First-principles data

CuRhSiS4 (101) surface [Imma, #74], outermost layer Cu, subsurface 3 S, from the bulk band edges by DFT-r2SCAN → ionization energy 6.22 eV
Gd2NiO4 (101) surface [I4/mmm, #139], outermost layer NiO, subsurface O, from the bulk band edges by r2SCAN+U → ionization energy 4.13 eV
CaZnO2 (100) surface [Pna21, #33], outermost layer CaO, subsurface Zn, from the bulk band edges by DFT-HSE06 → ionization energy 5.33 eV
3R-AgInO2 (11-20) surface, outermost layer AgInO2, subsurface AgInO2, from the bulk band edges by DFT-r2SCAN → ionization energy 5.14 eV
BaZnOS [Cmcm], (010) surface, ending in S over Ba, from the bulk band edges by DFT-r2SCAN → ionization energy 5.72 eV
Rb2Li2GeO4 (101) surface [P-1, #2], outermost layer Li, subsurface 2 Rb, from the bulk band edges by DFT-r2SCAN → ionization energy 4.12 eV
TlAgTe (100) surface [Pnma, #62], outermost layer Te, subsurface Ag, from the bulk band edges by DFT-HSE06 → ionization energy 5.24 eV
BaFeN2 (130) surface [Cmce, #64], outermost layer Ba, subsurface N, Fe, N and Ba, from the bulk band edges by DFT-HSE06 (remark: The ionisation energy lies outside the usual range, so it may be wrong) → ionization energy 2.08 eV